| compound | space group | system | theory | remark | density of states within about 0.4 eV of the Fermi energy [states/eV per atom] |
|---|---|---|---|---|---|
| AgO | C2/c | - | GGA-PBEsol | doubtful: it relaxed to a cell whose proportions differ from the given one's by over 8% | 0.264 |
| ScNi$_{2}$Au | P4/mmm | neutral scandium-on-gold antisite (Sc$_{Au}$), 32-atom cell | r2SCAN+rVV10 | - | 0.335 |
| Cu$_{2}$HfAs$_{2}$ | P$\bar{3}$m1 | silicon atom occupying an arsenic lattice site (Si$_{As}$), 1 in 18 | MS1 | - | 0.177 |
| TiNbCN | P$\bar{6}$m2 | - | GGA-PBEsol | - | 0.476 |